| Formula | Symmetry | Method | avg. NN distance at the Y site (6 neighbors) [Å] |
|---|---|---|---|
| BiY3Se6 | Pm, No. 6 | r²SCAN+D3(BJ) | 2.880 |